First-principles data

aqueous oxidation of the Si-Si bond of Si(OSiH3)(SiH3)2-SiH3 (a cluster model of silicon under its native oxide) by HO2⁻, stepwise oxidative pathway, 1 M etchant, 3 added explicit waters; ωB97M-V/SMD//B3LYP-D4 (remark: this method missed its lab check; rough, as its top isn't a saddle); Gibbs free energy barrier at 25 °C (largest rise from the reactants or any preceding minimum): 22.2 kJ mol⁻¹; decadic logarithm of the Eyring–Polanyi rate per bond in s⁻¹ at 25 °C with etchant at 1 mol dm⁻³: 8.9
2H-WS2 (P63/mmc) with V on 12.5% of the W sites (2.3×10²¹ cm⁻³), bulk layered crystal, periodic array of neutral dopants, at the undoped r2SCAN+rVV10 lattice, no spin-orbit coupling; TASK on r²SCAN+rVV10 geometries (remark: not checked against measurements); ratio of free-hole concentration to dopant concentration: 1
initially bare bixbyite In2O3(111), after replacing 0.6 O per nm² by 2 F each, reaction O(surface) + 2 HF(g) → 2 F(surface) + H2O(g), 1.78 nm² cell; r²SCAN+rVV10 (remark: not checked against measurements); average ΔE of reaction over the coverage range from zero to the present coverage: -2.35 eV
cubic BAs [F-43m], F on As's site, charge +1, 1 unpaired electron, F relaxed off the site, no free-carrier scattering; r²SCAN + T-matrix and Boltzmann transport (remark: this method missed its lab check on dopants that give free carriers; leaves out scattering by the defect's spin or reorientation); defect density threshold for 10% suppression of κ_ph at room temperature: 2.7e+17 cm^-3; defect density threshold for 50% suppression of κ_ph at room temperature: 2.7e+18 cm^-3
amorphous SiO2 with a surface OH density of 4.1 nm⁻², band of the Si-O stretch of O bonded to Hf and Si (mixed with the antisymmetric Hf-O stretch of O bonded to Hf and Si; Si-O stretch of OH bonded to Si; the lower in wavenumber of 2 such; one mode per cell) at the reacting site after the step O-H* + O-HfCl3* → (O)2HfCl2* + HCl (earlier: HfCl4 binds at O-H and loses Cl as HCl), simulation cell of 1.5 nm²; GGA-PBEsol (remark: not checked against measurements; one small patch, and a learned potential made the glass; the product may have lower forms; rough, from few k-points); in-plane infrared intensity I_x + I_y per cell: 770 km/mol
a-Al2O3 (7.2 OH/nm²), reaction O-H* + MoCl5 → O-MoCl4* + HCl at a full inhibitor layer of methanethiol (bound by MeSH + OH* → CH3S* + H2O; 4.5 per nm²), supercell area of 1.11 nm²; r²SCAN+rVV10 (remark: not checked against measurements; one patch of a glass that a learned potential made; the slab has a lower form); energy of the transition state with respect to the separated reactants: 0.61 eV; barrier height measured from the adsorbed state: 2.14 eV; transition-state energy difference between the inhibited and uninhibited surfaces (inhibited − uninhibited, each at its best site): 1.92 eV; energy of the adsorbed products relative to the separated reactants: -0.78 eV; overall energy change of reaction from isolated reactants to isolated products: -0.42 eV
a-HfO2 (6.7 OH/nm²), HfCl4 adsorbed on a full inhibitor layer of ethanol (bound by EtOH + OH* → C2H5O* + H2O; 5.9 per nm²), less one molecule per cell,, supercell area of 1.19 nm²; HSE06-D3(BJ)//r²SCAN+rVV10 (remark: not checked against measurements; it binds more strongly between the inhibitors; one patch of a glass that a learned potential made); E_ads of the molecule (negative = bound): -0.82 eV
low-density a-InGaZnO4 (ρ = 4.75 g/cm³), In atom (neighbours O at 2.04, 2.09, 2.09 and 2.52 Å; H at 1.75 Å; nearest metal Zn at 3.05 Å; 1.75 Å from the defect) at an O vacancy holding two H (charge 0; as two H on metals; the missing O was bonded to 1 In, 1 Ga and 1 Zn; nearest metals Ga at 2.0 Å, Zn at 2.2 Å, In at 2.2 Å, Ga at 3.0 Å and Zn at 3.7 Å); r²SCAN (remark: such values missed their lab check, which had only other elements; a learned potential made the glass); ¹¹⁵In C_Q: -285 MHz; asymmetry parameter η of the electric field gradient tensor: 0.60
undercoordinated Si atom (two bonds to Si, one to O, one dangling) near the boundary between the Si(001) substrate and its HfO2-on-nitrided-SiO2 dielectric, top interface SiO2/Si(001), no. 1, 0.4 Å on the Si side; HSE (remark: one site in one model); total spin magnetisation in charge state +1: 0.00 μB; Si–O bond length, the shortest bond of the Si atom, in charge state +1: 1.614 Å; IAO-based partial atomic charge on Si at total charge +1: 0.85 e
outward diffusion of H at the Si-terminated tetragonal MoSi2(112) surface, the most weakly bound atom of an adsorbed layer of 9.7 H atoms/nm² (8 per cell), with the others left on the surface, from its most stable site up to 2.15 Å deep to that on the surface; BEEF-vdW on rescaled rev-vdW-DF2 geometries (remark: not checked against measurements); ZPE-uncorrected overall barrier: 0.41 eV
N2H4(ads) → NH2NH(ads) + H(ads) on Mo(110) at an O precoverage of 10.7 nm⁻², A = 1.12 nm²; harmonic transition-state theory on RPBE//rev-vdW-DF2 (remark: the layer rearranges into a lower form than its reference; the layer has a lower arrangement that the search missed; the barrier may be too high, as the path starts above the reactants' lowest state); log₁₀(k_−1/s⁻¹), reverse step, per site with θ = 1 for each reacting adsorbate, T = 300 °C: -2.9
gaseous AlMe(OAc), name: (acetato)(methyl)aluminium; binary-encounter-Bethe (BEB) theory on Hartree-Fock orbitals with an ωB97M-V threshold (remark: not checked against measurements); total EI cross section (8 eV): 0.273 Å²; total EI cross section (10 eV): 0.744 Å²; total EI cross section (12 eV): 1.17 Å²; total EI cross section (15 eV): 2.06 Å²; total EI cross section (20 eV): 4.47 Å²; total EI cross section (30 eV): 8.33 Å²
Ga vacancy with added 3 H near the interface of amorphous SiO2 on amorphous InGaZnO4 (model 2), 2.4 Å deep in a-InGaZnO4, measured from interface 1; HSE (remark: one site in one model; this method missed its lab check); 17O isotropic hyperfine interaction at the main spin-bearing atom, charge state +4: -42.5 MHz
α-PbO2-structured TiO2 with 1 Ca replacing Ti and 1 vacant O site for every 8 formula units, relaxed to zero stress, lowest-energy configuration sampled, SG P1; HSE06 on r²SCAN+rVV10 geometries (remark: not checked against measurements; the α-PbO2-type cell is partly reconstructed; the α-PbO2-type cell's phonons weren't tested); calculated band gap: 4.23 eV
gas-phase dissociative electron attachment e⁻ + ZrCl2(NEtMe) → ZrCl2⁻ + NEtMe; PBE0-D3(BJ)//ωB97X-D3(BJ) (remark: not checked against measurements); thermochemical reaction threshold ΔE(0 K): 2.73 eV
surface dissociation step CH2CCHCCH* + * → CHCCHCCH* + H* on Al/Co-terminated CoAl(110); rev-vdW-DF2 (remark: not checked against measurements); ΔE_r (each adsorbed species calculated separately): -0.40 eV
gas-phase dissociative electron attachment e⁻ + nOctSH → CH3CH2CH2CH2CH2CH2CH2CH2⁻ + SH, parent molecule: 1-octanethiol; PBE0-D3(BJ)//ωB97X-D3(BJ) (remark: not checked against measurements); thermochemical reaction threshold ΔE(0 K): 3.22 eV
tetragonal RhSn4 [I41/acd], r²SCAN geometry; r²SCAN+SOC; resistivity–mean free path product for transport along a, constant-λ approximation: 22.1 ×10⁻¹⁶ Ω m²; ρ₀λ product along c (constant mean free path approximation): 27.9 ×10⁻¹⁶ Ω m²; resistivity scaling figure of merit ρλ (constant-λ approximation, from orientation-averaged σ): 23.7 ×10⁻¹⁶ Ω m²
amorphous In-Ga-Zn oxide (In:Ga:Zn = 3:1:2), In atom (bonded to 6 O; 3.67 Å from the defect) at an O vacancy holding one H (charge -1; as H on metal; the missing O was bonded to 2 In, 1 Ga and 1 Zn; nearest metals Ga at 1.9 Å, Zn at 1.9 Å, In at 2.1 Å, In at 2.3 Å and In at 3.7 Å); LAK on r²SCAN geometries (remark: such values missed their lab check, which had only other elements; a learned potential made the glass; metals trap two of the electrons, and in HSE06 such forms are almost never as stable as charge +1); ¹¹⁵In C_Q: 125 MHz
chlorine-terminated Si0.5Ge0.5 (100) in the 2×1 reconstruction with singly capped dimer atoms, one impact of a neutral 25 eV Ar atom, incident along the normal, aimed at a point 0.1 Å from the middle of the widest gap between the top atoms, on a line that passes 1.85 Å from Ge 1.2 Å below the top and 0.23 Å from Ge 2.5 Å below the top, slab at 0 K, depths below the host's highest atom, negative above it; r²SCAN molecular dynamics (remark: one trajectory, not a mean); rise in potential energy 1.2 fs into the simulation: -0.03 eV; rise in potential energy 7.1 fs into the simulation: 0.03 eV; rise in potential energy 13 fs into the simulation: 0.31 eV; rise in potential energy 19 fs into the simulation: 0.86 eV; rise in potential energy 25 fs into the simulation: 1.15 eV; rise in potential energy 31.1 fs into the simulation: 0.89 eV
Ru(0001)-mediated dissociation AlH(N(CH3)3)_ad → Al(N(CH3)3)_ad + H_ad; harmonic transition-state theory on rev-vdW-DF2 (remark: this method missed its lab check on barriers); log₁₀ of the forward rate constant k_f (s⁻¹) at 200 °C: 13.0; log₁₀ of the forward rate constant k_f (s⁻¹) at 300 °C: 13.1; log₁₀ of the forward rate constant k_f (s⁻¹) at 400 °C: 13.1; log₁₀(k_−1/s⁻¹), reverse step, per site with θ = 1 for each reacting adsorbate, T = 300 °C: 12.4
dimerized Si(100) (2×1) with a single H chemisorbed on every dimer atom, one impact of a neutral 25 eV Ar atom, incident along the normal, on a line that passes 0.35 Å from H 1.4 Å above the top and 0.28 Å from Si at the top, slab at 0 K; r²SCAN molecular dynamics (remark: one trajectory, not a mean); Ar projectile depth at deepest penetration (from the topmost host atom, positive downward): -0.42 Å; minimum projectile–H distance along the trajectory: 1.63 Å; minimum projectile–Si distance along the trajectory: 1.61 Å; highest recoil energy among the slab's silicon atoms: 13.46 eV; highest recoil energy among the slab's hydrogen atoms: 2.90 eV
hydroxylated m-ZrO2(-111) surface (4.5 bridging OH/nm²), aniline adsorbed, supercell area of 1.33 nm²; transition-state theory on rev-vdW-DF2//r²SCAN+rVV10 (remark: not checked against measurements; includes a rearrangement of the surface); E_a(molecular desorption, 250 °C) in the Arrhenius rate law: 1.35 eV; log10 of the molecular desorption rate constant in s⁻¹ at 150 °C: 1.6; log10 of the molecular desorption rate constant in s⁻¹ at 250 °C: 4.7; log10 of the molecular desorption rate constant in s⁻¹ at 350 °C: 6.8; log10 of the molecular desorption rate constant in s⁻¹ at 450 °C: 8.3
C [Fd-3m], Gd on C's site, charge -1, no free-carrier scattering; HSE06 (partly with r²SCAN force constants) + T-matrix and Boltzmann transport (remark: the same calculation in r2SCAN missed its lab check on dopants that give free carriers; from a small supercell, whose images affect the defect strongly); lattice thermal conductivity at room temperature for a defect concentration of 1 × 10¹⁷ cm⁻³: 2490 W m⁻¹ K⁻¹; phonon heat conductivity for 1 × 10¹⁸ defects per cubic centimetre at room temperature: 2260 W m⁻¹ K⁻¹; κ_L at room temperature with 1 × 10¹⁹ defects/cm³: 1430 W m⁻¹ K⁻¹; lattice thermal conductivity (LTC) with 1 × 10^20 defects/cm^3 at room temperature: 380 W m⁻¹ K⁻¹; lattice thermal conductivity at room temperature for a defect concentration of 1 × 10²¹ cm⁻³: 65.2 W m⁻¹ K⁻¹
a-In-Zn-O (cation ratio In:Zn = 1:2), In atom (neighbours O at 2.05, 2.12, 2.17 and 2.20 Å; nearest metal Zn at 2.93 Å; 2.05 Å from the defect) at an O vacancy (charge +1; the missing O was bonded to 1 In and 2 Zn; nearest metals Zn at 1.9 Å, Zn at 1.9 Å, In at 2.1 Å, Zn at 3.3 Å and Zn at 3.4 Å); r²SCAN (remark: a learned potential made the glass; this form is never the stable one in HSE06); s-channel spin population in the atom's projector augmented-wave sphere: 0.022 electrons; p-projected spin density integrated over the atomic PAW sphere: 0.022 electrons; d component of the site-projected spin magnetisation (PAW sphere): 0.012 electrons
the reaction CH3C* → CH3* + C* on Pt(111); rev-vdW-DF2; d_TS(C–C) of the breaking bond: 2.00 Å; rigid-slab imaginary frequency at the first-order saddle point, given as a positive number: 348 cm⁻¹; Bader charge on the adsorbate in the transition state (net): -0.12 e; zero-point vibrational energy correction to the forward reaction barrier: -0.07 eV
pristine Co(0001), reaction MoO2Cl2 → MoO2Cl* + Cl* at a full inhibitor layer of ethanol (bound by EtOH → C2H5O* + ½ H2; 5.4 per nm²), A = 1.47 nm², P = 10 Pa; transition-state theory on optB88-vdW//r²SCAN+rVV10 (remark: not checked against measurements; from a constrained structure, not a true saddle; the adsorbed precursor is ionized, so this holds only at about one per cell; the inhibitors move aside, over an unknown barrier; the product can fall back, so it assumes a further step that takes 1 s; the top may be a constrained point on the way into the layer; with estimated vibrations); log₁₀ of the net reaction rate per surface site (s⁻¹) at 250 °C, side reactions ignored: -4.5; log₁₀ of the net reaction rate per surface site (s⁻¹) at 400 °C, side reactions ignored: -6.5; log₁₀ of the net reaction rate per surface site (s⁻¹) at 550 °C, side reactions ignored: -7.7
the reaction CH3CH2CH2CH2* → CH3CH2CH2CH* + H* on Si-terminated C54-TiSi2(111); optB88-vdW//rev-vdW-DF2 (remark: the same calculation in rev-vdW-DF2 missed its lab check); forward barrier E_a,fwd, referenced to the adsorbed reactant: 0.92 eV
O vacancy in a TaC(001)/monoclinic HfO2(001)/TaC(001) stack, site in the monoclinic-phase HfO2 film with 3 Hf bonds, 4.7 Å from the electrode's outermost plane at interface 2, 7.5×10¹³ cm⁻²; LAK (remark: one site in one model); Bader electrons gained by the electrode from the defect: 0.48
amorphous multicomponent oxide with In, Ga and Zn cations in a mole ratio of 1:1:2, Zn atom (bonded to 4 O; 3.91 Å from the defect) at interstitial H (charge -1; as H on metal; nearest metals Zn at 1.5 Å, In at 2.0 Å, In at 3.3 Å, Zn at 3.6 Å and In at 3.7 Å); LAK on r²SCAN geometries (remark: such values missed their lab check; a learned potential made the glass; usually not the lowest form at this charge; includes a lasting rearrangement of the glass; the sign means little, as η is near 1); ⁶⁷Zn quadrupole coupling C_Q (eQV_zz/h): 13.8 MHz
gas-phase reaction Ni(nacnac)2 → Ni(nacnac) + nacnac, nacnac: N,N'-dimethyl-2,4-pentanediiminato; ωB97M-V//PBE0-D3(BJ) (remark: not checked against measurements); bond dissociation enthalpy, ΔH_298: 358.1 kJ mol⁻¹; Gibbs free energy change of the reaction at 298 K and 1 bar: 296 kJ mol⁻¹; Gibbs free energy change of the reaction at 500 K and 1 bar: 252 kJ mol⁻¹; Gibbs free energy change of the reaction at 700 K and 1 bar: 208 kJ mol⁻¹
Si–O bond cleavage by aqueous NH2O⁻ in the low-k organosilicate cluster model Si(CH3)3-OSiH3, with 3 extra explicit water molecules and 1 M etchant, via an associative route; LC-ωPBE-D3(BJ)/SMD//B3LYP-D4 (remark: this method missed its lab check; the change with temperature is unreliable); decadic logarithm of the Eyring–Polanyi rate per bond in s⁻¹ at 80 °C with etchant at 1 mol dm⁻³: 1.9